DFT results

Compound  Method  Remark  Result
53.8B2O3-46.2MgO glass (mol%)  r2SCAN  a learned potential made the glass  static relative permittivity 5.44
49.6Al2O3-22.1Y2O3-23HfO2-5.3Ta2O5 glass (mol%)  r2SCAN+rVV10  a learned potential made the glass  volumetric mass density 5.108 g cm⁻³; Young's modulus 134 GPa; mean cation coordination number 5.41; average bond distance 2.025 Å; formation energy relative to the pure elements -3.45 eV atom⁻¹
Co56Ni23B21 glass  r2SCAN  a learned potential made the glass  volumetric mass density 8.357 g cm⁻³; average number of nearest neighbors per atom 12.1; average bond distance 2.386 Å; formation energy relative to the pure elements 0.0173 eV atom⁻¹
Fe60Zr17B23 glass  r2SCAN  a learned potential made the glass  volumetric mass density 7.049 g cm⁻³; average number of nearest neighbors per atom 11.8; average bond distance 2.568 Å; formation energy relative to the pure elements -0.0725 eV atom⁻¹
amorphous Zn53Sn26In21 oxide  r2SCAN  a learned potential made the glass  static relative permittivity 14.6
amorphous Si38Ge28B21P13 oxide  r2SCAN  a learned potential made the glass  static relative permittivity 4.68
amorphous Si58B42 oxynitride with 18% N  r2SCAN+rVV10  a learned potential made the glass  volumetric mass density 2.179 g cm⁻³; Young's modulus 65.2 GPa; mean cation coordination number 3.56; average bond distance 1.556 Å; formation energy relative to the pure elements -2.40 eV atom⁻¹
42ZnO-27SnO2-18WO3-13SiO2 glass (mol%)  r2SCAN  a learned potential made the glass  static relative permittivity 11.4
73.4HfO2-14.6La2O3-12Ta2O5 glass (mol%)  r2SCAN with HSE06's shift  a learned potential made the glass  computed optical band gap (Tauc) 5.20 eV; refractive index at 633 nm 2.084
35.8HfO2-17.9Ta2O5-31.8TiO2-14.6Nb2O5 glass (mol%)  r2SCAN  a learned potential made the glass  static relative permittivity 20.0
78.1SnO2-15SiO2-7In2O3 glass (mol%)  r2SCAN  a learned potential made the glass  static relative permittivity 13.4
amorphous Sn57Zn20Ga14Al9 oxide  r2SCAN+rVV10  a learned potential made the glass  volumetric mass density 5.976 g cm⁻³; Young's modulus 123 GPa; mean cation coordination number 5.26; average bond distance 2.010 Å; formation energy relative to the pure elements -1.87 eV atom⁻¹